{"formula": "thorium nitride iodide", "sg": "P4/nmm, No. 129", "case": "N self-interstitial (N_i), at the defect's most favorable μ limit", "xc": "r2SCAN+rVV10 with HSE06 band edges", "formation energy with Fermi level in mid gap [eV]": 3.51}
{"formula": "Ruddlesden-Popper Ba2ZrO4", "case": "substitutional La impurity at the Ba site (LaBa), at the defect's most favorable μ limit", "xc": "r2SCAN with HSE06 band edges", "remark": "further charges may be stable", "formation energy with Fermi level in mid gap [eV]": -1.28}
{"formula": "Cu6TaNbSe8", "sg": "F-43m", "case": "Cu vacancy, in the growth that favours it most", "xc": "r2SCAN with HSE06 band edges", "formation energy with Fermi level in mid gap [eV]": 0.11}
{"formula": "Sr2Sc2(B2O5)(BO3)2", "sg": "P-1, No. 2", "case": "O vacancy (VO), 2i site at (0.04, 0.24, 0.56), under the growth conditions most favorable for the defect", "xc": "r2SCAN with HSE06 band edges", "formation energy with Fermi level in mid gap [eV]": 1.09}